Simulation summary

GGA-PBEsol predicts that Zr3TiO8 (I-42m) (-1% biaxial strain in the (110) plane) has an out-of-plane strain normal to (110) of 1.404 %.